DFT results

interstitial H at the CoSi$_{2}$(110)/Si(110) interface (1.59×10¹⁴ cm⁻²) was studied in r²SCAN (remark: an idealized interface; this method failed its lab check), where its shift of the electron barrier (doped less clean) equals 0.08 eV.